When KLiSbBr$_{6}$ (space group P312) is calculated with r2SCAN+rVV10, the in-plane (ab) hole effective mass is 12 m_0.